Calculated properties

Task: estimate the RPBE on r²SCAN geometries result for Ag solute in niobium disilicide in P6$_2$22, hexagonal (rich limits set by the pure elements or spontaneous vacancies, ignoring other compounds) (remark: the same calculation in r2SCAN missed its lab check).
Answer: equilibrium activation energy Q for diffusion via Si vacancies in the Nb-rich limit, measured from its lowest-energy site 2.17 eV and Si-rich equilibrium activation enthalpy of diffusion via V_Si, with its most stable site as the zero of energy 2.97 eV

Task: estimate the r2SCAN meta-GGA result for a freestanding [10$\bar{1}$0]-oriented nanowire, 1.05 nm in diameter, of rhenium in P6$_3$/mmc, hexagonal (28 atoms per repeat) (remark: not checked against measurements; magnetic here, unlike the bulk, perhaps spuriously).
Answer: energy ΔE above the bulk crystalline phase (T = 0 K) 1.238 eV/atom and excess energy per unit nominal surface area at 0 K 3.53 J m⁻²

Task: estimate the r2SCAN meta-GGA result for an In atom (with a share of the trapped electrons; neighbours O at 2.09, 2.10 and 2.15 Å; nearest metal In at 2.88 Å; 1.86 Å from the defect) at an O vacancy with one H 2.8 Å away (charge -1; as H on metal; the missing O was bonded to 3 In; the metals nearest to the vacant site are In at 1.9 Å, In at 2.0 Å, In at 2.5 Å, In at 3.1 Å and In at 3.2 Å) in a-InGaZnO (In:Ga:Zn = 4:2:3) (remark: a learned potential made the glass; metals trap two of the electrons, and in HSE06 such forms are almost never as stable as charge +1).
Answer: gain ΔN$_s$ in sphere-integrated s-state occupation, referenced to the same atom in the defect-free system 0.11

Task: estimate the HSE06 hybrid DFT result for an Y dopant on a Ti site (YTi) in anatase titania in I4$_1$/amd, tetragonal (net spin 2 μB at charge +1 and 1 μB at charge 0) (remark: the same atoms are lower as another defect; the host also self-traps holes; such energies were too low in their lab check).
Answer: vertical optical transition energy for hole ionization at q = +1 2.44 eV

Task: estimate the result of a mean-field microkinetic model on optB88-vdW//rev-vdW-DF2 (worse than guessing on published processes) for thermal ALD of NiSi2 on Si-terminated NiSi2(111) from Ni(CH2CHCH2)2, then SiH2Cl2 (doses: 10 Pa for 2 s then 100 Pa for 10 s, with 5 s purges) (remark: this model missed its lab check; growth from the precursor alone may be false; the model has no sink for the precursor's carbon, so any that stays limits growth; saturation is unsure, as dense layers rebuild the surface; self-limited growth, off the film's composition; growth that counts as self-limited may still rise with the dose).
Answer: net growth per cycle (GPC) of Si at 300 °C 0.016 atoms/nm²

Q: What does optB88-vdW//rev-vdW-DF2 give for the reaction O2* → 2 O* on Rh(211) precovered with 1.7 (EtCp) per nm² (1.78 nm² cell) (remark: the same calculation in rev-vdW-DF2 missed its lab check on clean surfaces' barriers; it may split as it lands)?
A: The intrinsic activation energy of the surface step, from the adsorbed reactant is 0.13 eV.

Q: What does optB86b-vdW give for a bilayer of GaSe-type Ga2SeTe (Te-Ga-Ga-Se from the bottom) on ZrSe2 in AbC AccA stacking (sites lettered from the bottom, anions in capitals, strained to a common lattice) (remark: not checked against measurements; rough, as the gap is nearly or fully closed; sensitive to the choice of valence shells)?
A: The interlayer separation measured between the facing planes of atoms is 3.190 Å.

Q: What does HSE06 on r²SCAN geometries give for an O atom (bonded to 4 In; 2.94 Å from the defect) at an O vacancy holding one H (charge +1; as H on metal; the missing O was bonded to 4 In; nearest metals In at 2.0 Å, In at 2.5 Å, In at 2.6 Å, In at 3.4 Å and In at 4.2 Å) in a-InGaZnO (In:Ga:Zn = 10:1:1) (remark: such values missed their lab check; a learned potential made the glass)?
A: The C_Q(¹⁷O) is -4.38 MHz.

Q: What does DFT (PBEsol) give for the band of the less bonded S-H stretch of hydrogen-bonded SH2 bonded to Zn (one mode per cell) at the reacting site before the step S-H* + SiMe3(NMe2) → S-SiMe3* + HNMe2 on sphalerite-type ZnS(110) with a 2:1 mix of molecular and dissociated (SH + H) H$_2$S, totaling one molecule per surface Zn (1.2 nm² cell)?
A: The harm. freq. is 2235 cm-1.

Q: What does r²SCAN-D4/SMD//B3LYP-D4 give for the bond-cleaving attack of F⁻ in water on the W–N bond of WO$_2$(OH)-NHWO$_2$OH (a model cluster for an oxidized W nitride surface) (3 further explicit waters, etchant at 1 mol/L, a path on which the metal first binds the new group) (remark: this method missed its lab check; the change with temperature is unreliable; the metal has fewer neighbors than in many solids, so may react far more easily than its film; the metal may hold too few waters; ωB97M-V's barriers on metals are below measured ones; forms with a further bridge, which can be much lower, were left out)?
A: The log10(k$_{Eyring}$/s⁻¹) per bond at 80 °C with 1 mol/L etchant is 9.6.

Q: What does DD-PBE0 on HSE06 geometries give for a W dopant on a Hf site complexed with an Y dopant on a Hf site (WHf–YHf) in hafnium zirconate in Pc, monoclinic (polar orthorhombic phase, Hf and Zr in alternate (001) planes, charge 0, spin 1/2, about C1 symmetry, nucleus: O with 1 W at 2.00 Å, 2 Zr at 2.15 to 2.27 Å and 1 Hf at 2.36 Å, 2.0 Å from the atom with the most spin)?
A: The isotropic hyperfine interaction with the oxygen-17 nucleus is 1.72 MHz, the ¹⁷O dipolar hyperfine coupling T (A∥ = a$_{iso}$ + 2T) is -4.21 MHz, the oxygen-17 quadrupole coupling constant (QCC) is -2.68 MHz and the Voronoi atomic spin population ρ is 0.028 electrons.

Q: What does RPBE at r²SCAN's lattice give for a Ti-site vacancy complexed with H in an interstitial position ($\mathrm{V_{Ti}}$–$\mathrm{H_{i}}$) in antiferrodistortive strontium titanium oxide (charge -3, C1 but nearly Cs symmetry) (remark: the perfect host has unstable modes in r2SCAN)?
A: The H-O bond distance at the defect site is 0.977 Å and the H···O distance from the defect H atom to the nearest acceptor it points toward is 2.118 Å.

Q: What does PBEsol ΔSCF on r²SCAN+rVV10 geometries give for an O atom (bonded to C and Ti; accepting an H bond from N; one of 4 alike) of intact adsorbed Ti(OMe)4 on (0001) surface of β-Si$_3$N$_4$ with NH$_2$ and NH coverages of 6.0 and 6.0 nm⁻² (coverage 0.67 per nm²) (remark: its lab check passed, but had no case like this)?
A: The O 1s binding energy (referenced to the vacuum level of the adsorbate-free surface, calibrated to one measured line) is 535.35 eV.

Q: What does HSE06 + one-dimensional multiphonon theory give for a Sn dopant on a Ga site complexed with F in an interstitial position ($\mathrm{Sn_{Ga}}$–$\mathrm{F_{i}}$) in indium gallium zinc oxide in P2/m, monoclinic (with its cations ordered, net spin 1 μB at charge +1 and 0 μB at charge 0) (remark: one vibration describes it poorly; other routes probably dominate; such values missed their lab check badly, and real capture can be far faster)?
A: The electron capture cross-section σ$_n$ at 300 K via direct multiphonon emission, defect charge q = +1 before capture is 5e-16 cm², the electron capture cross-section σ$_n$ at 150 K via direct multiphonon emission, defect charge q = +1 before capture is 4.9e-16 cm², the electron capture cross-section σ$_n$ at 450 K via direct multiphonon emission, defect charge q = +1 before capture is 4.5e-16 cm², the electron capture coefficient C$_n$ at 300 K by direct multiphonon capture, initial charge state +1 is 1.2e-08 cm³/s and the local Arrhenius activation energy of the electron-capture cross-section σ$_n$ at about 300 K, trap charge +1 before capture is 0.00 eV.

Task: estimate the HSE06 on r²SCAN+rVV10 geometries result for Si in place of Hf at the 180° domain wall on (010) in polar orthorhombic (Pca21) HfO2 (with the tetragonal pattern kept and the polar layers in register, at -2% biaxial strain across the polar axis, charge 0, defect at (0, 0, 0) of the non-polar parent's cell, one defect per 52 Å² of wall) (remark: not checked against measurements; the wall slides freely from some places; the wall is held partway through a step, so it depends on the defects' spacing).
Answer: trapping energy of the defect at the domain wall, positive if attractive 0.742 eV

Q: What does LC-ωPBE-D3(BJ)/SMD//B3LYP-D4 with no outer waters and a literature proton hydration energy give for the reaction [Sn(SO$_4$)(H$_2$O)$_3$](aq) ⇌ [Sn(SO$_4$)(OH)(H$_2$O)$_2$]⁻(aq) + H⁺(aq) (ligand, in any protonation state: sulfate) (remark: the same calculation in ωB97M-V/SMD missed its lab check; the method's mean absolute error on like measurements is 4.1 log units)?
A: The pKa (25 °C) is 5.6.

Task: estimate the rev-vdW-DF2 result for atomically adsorbed nitrogen on the Si termination of tetragonal WSi$_2$(112) after preadsorption of 14.5 Si atoms per nm² (1.24 nm² cell) (remark: this method missed its lab check on clean surfaces; the search may have missed a lower arrangement of the layer).
Answer: formation energy relative to NH$_3$(g) and H$_2$(g) -0.88 eV and adsorption energy difference from the bare surface (positive if weaker) -0.75 eV

Task: estimate the HSE06-D3(BJ)//r²SCAN+rVV10 result for the reaction O-In(acac)2* + H2O → O-In(OH)(acac)* + Hacac (co-reactant's ligand exchange; following O-H* + In(acac)3 → O-In(acac)2* + Hacac; the grafted In is bonded to one O and one OH of the surface) on hydroxylated rutile SnO2(110), with 4.7 terminal OH and 4.7 bridging OH per nm² (1.29 nm² cell) (remark: r2SCAN+rVV10 missed its lab check on barriers; a higher saddle may lie on the way; other bonds change too; sensitive to the slab's thickness).
Answer: reverse barrier from the adsorbed products 0.54 eV and energetic span of the reaction path, desorption included (largest rise from any state to a later one) 1.29 eV

Q: What does DFT (PBEsol) give for randomly distributed Ta_Al substitutional defects in copper dialuminide in I4/mcm, tetragonal (6.2 per 100 lattice sites, or 9% of the Al sites)?
A: The closest Ta···Ta contact is 2.60 Å, the shortest Ta–Cu distance is 2.61 Å, the shortest Ta–Al distance is 2.60 Å, the closest Cu···Cu contact is 2.35 Å, the shortest Cu–Al distance is 2.40 Å and the closest Al···Al contact is 2.60 Å.

Task: estimate the harmonic transition-state theory on RPBE//rev-vdW-DF2 result for the reaction Ru(cod)(CO)3* → Ru(CO)3* + cod* on Ru(0001) precovered with 10.1 H per nm² (1.59 nm² cell, cod: 1,5-cyclooctadiene) (remark: the search may have missed a lower arrangement of the layer; only an estimate, as no saddle converged; may be too fast, as any rise to the separated fragments isn't counted).
Answer: log10(s$_r$) at 300 °C, with s$_r$ the reactive sticking coefficient without blocking by the layer -20.8

Task: estimate the rev-vdW-DF2 result for a parallel bilayer of WSi2N4 midway between AbBcBbA BcCaCcB and AbBcBbA CaAbAaC stacking (under a vertical pressure of 1 GPa, sites lettered from the bottom, anions in capitals) (remark: not checked against measurements).
Answer: energy (enthalpy) relative to AbBcBbA BcCaCcB stacking 15.29 meV per unit cell and interlayer separation measured between the facing planes of atoms 2.982 Å

Task: estimate the DFT (PBEsol) result for the nonpolar orthorhombic Pbcn polymorph of Hf$_{0.25}$Zr$_{0.75}$O$_2$ at an Ti cation fraction of 3.12% (stress-free, one quasi-random Zr24Hf7TiO64 cell) (remark: not checked against measurements).
Answer: total energy difference with respect to the polar Pca2_1 polymorph 86.7 meV per formula unit

Q: What does PBEsol ΔSCF on r²SCAN+rVV10 geometries give for an O atom (in C4CoO4; bonded to C; O-C 1.18 Å) of reacted Co2(CO)8 (split into 2 × C4CoO4 (on Co and Si)) on bare CoSi2(111), ending in a Si-Co-Si trilayer (coverage 0.91 per nm²) (remark: not checked against measurements; other products may be lower)?
A: The ΔE$_B$(O 1s) + Φ(adsorbate-free surface), relative to the average over 6 O bonded to C in gaseous Co$_2$(CO)$_8$ is -3.73 eV.

Task: estimate the r²SCAN+rVV10 result for the band of the Si-O stretch of OH bonded to Si (mixed with the motion of the slab's own bonds; 4 modes per cell) at the reacting site after the step B-O-H* + HfCl4 → B-O-HfCl3* + HCl (earlier: BCl3 binds at O-H and loses Cl as HCl, then H2O replaces the grafted group's Cl with OH, releasing HCl (twice)) on OH-terminated α-cristobalite SiO$_2$(101) with 4.9 single Si-OH groups per nm² (1.6 nm² cell) (remark: such values missed their lab check in r2SCAN+rVV10; the product may have lower forms).
Answer: intensity-weighted mean harmonic frequency 961 cm-1 and harmonic frequency ω of the deuterated analog (D for H) 949 cm-1

Task: estimate the HSE06 hybrid DFT result for a Sc dopant on a Hf site complexed with a W dopant on a Hf site (ScHf–WHf) in m-hafnium dioxide (charge +2, spin 1/2, about C1 symmetry, nucleus: Sc with 7 O at 2.09 to 2.30 Å, part of the defect, 2.18 Å from the atom with the most spin) (remark: transition-metal guests' couplings missed their lab check).
Answer: ⁴⁵Sc principal hyperfine coupling constant (smallest in magnitude) -10.4 MHz, scandium-45 principal hyperfine parameter of second-largest magnitude -11.3 MHz, largest-magnitude principal value of the ⁴⁵Sc hyperfine tensor -12.0 MHz and ⁴⁵Sc hyperfine A$_{iso}$ (core-polarization term) 1.08 MHz

Task: estimate the LAK on r²SCAN geometries result for an In atom (bonded to 6 O; 3.83 Å from the defect) at interstitial H (charge -1; as H on metal; nearest metals Ga at 1.5 Å, In at 2.3 Å, Ga at 3.4 Å, Ga at 3.7 Å and Zn at 3.8 Å) in a-InGaZnO (In:Ga:Zn = 3:2:1) (remark: such values missed their lab check, which had only other elements; a learned potential made the glass; usually not the lowest form at this charge; includes a lasting rearrangement of the glass).
Answer: ¹¹⁵In nuclear quadrupole coupling constant (C_Q) 394 MHz

Task: estimate the r²SCAN with a full core hole result for an O atom (neighbours Ga at 1.87 Å (which has 4 O), Ga at 1.91 Å (4 O), In at 2.33 Å (6 O), In at 2.37 Å (7 O); 3.96 Å from the defect) at an O vacancy (charge 0; the missing O was bonded to 3 In and 1 Ga; nearest metals In at 2.0 Å, In at 2.1 Å, In at 2.1 Å, Ga at 2.3 Å and Ga at 4.0 Å) in amorphous In-Ga mixed oxide with a molar In-to-Ga ratio of 2:1 (remark: such values missed their lab check; a learned potential made the glass; it may ionize in a larger cell).
Answer: O K-edge NEXAFS onset shift referenced to the same atom without the defect 0.48 eV and O K-edge XANES centroid shift (same atom, with defect minus without) 0.19 eV

Task: estimate the HSE06 on r²SCAN geometries result for Si-doped MgZnO$_2$ (Pmc2₁), 12.5% Si_Mg, 2.6×10²¹ cm⁻³ (ordered alloy, periodic array of neutral dopants, at the undoped r2SCAN lattice, no spin-orbit coupling) (remark: not checked against measurements).
Answer: Fermi level relative to the conduction band minimum of the undoped host at the same electron concentration with a jellium background 2.433 eV

Q: What does RPBE//rev-vdW-DF2 give for the reaction Ni(tmeda)Cl2* → Ni(CH3N(CH2)CH2CH2N(CH3)CH3)Cl2* + H* on Al/Ni-terminated NiAl(110) precovered with 3.0 CH3CH(CH2)CH3 per nm² (1.64 nm² cell, tmeda: tetramethylethylenediamine) (remark: the barrier may be far too high, as the path may not begin at the reactant's lowest pose; the barrier may be too low, as DFT didn't follow the whole path; may be bound too weakly, as this method favours another spin)?
A: The E$_{TS}$ − E(gas-phase reactant) is 3.90 eV and the transition-state energy relative to that on the clean surface, both referenced to the gas phase is 2.29 eV.

Task: estimate the DFT (PBEsol) result for Al diffusion along the Σ17 (530)[001] symmetric tilt grain boundary in bcc Mo (remark: the same calculation in r2SCAN missed its lab check).
Answer: activation energy for diffusion along [001] (including any defect formation energy) 2.45 eV and activation energy for diffusion along [3$\bar{5}$0] (including any defect formation energy) 2.90 eV

Task: estimate the LAK on r²SCAN geometries result for a Zn atom (bonded to 4 O; 2.05 Å from the defect) at an O vacancy with one H 4.0 Å away (charge -1; as H on metal; the missing O was bonded to 2 Ga and 2 Zn; the metals nearest to the vacant site are Ga at 1.3 Å, Zn at 1.8 Å, Zn at 2.0 Å, Zn at 3.1 Å and Ga at 3.6 Å) in a-InGaZnO (In:Ga:Zn = 1:3:6) (remark: such values missed their lab check; a learned potential made the glass; metals trap two of the electrons, and in HSE06 such forms are almost never as stable as charge +1; includes a lasting rearrangement of the glass; the sign means little, as η is near 1).
Answer: QCC C_Q for Zn-67 19.8 MHz

Task: estimate the r2SCAN meta-GGA result for a Ga atom (bonded to 4 O; 3.89 Å from the defect) at an O vacancy with one H 2.4 Å away (charge -1; as H on metal; the missing O was bonded to 3 Ga; the metals nearest to the vacant site are Ga at 1.4 Å, Zn at 2.0 Å, Ga at 2.3 Å, Zn at 3.0 Å and Ga at 3.2 Å) in amorphous In-Ga-Zn oxide (In:Ga:Zn = 1:2:1) (remark: such values missed their lab check; a learned potential made the glass; metals trap two of the electrons, and in HSE06 such forms are almost never as stable as charge +1; the sign means little, as η is near 1).
Answer: ⁷¹Ga NMR quadrupolar coupling parameter C_Q -15.3 MHz and quadrupolar asymmetry parameter η$_Q$ 0.99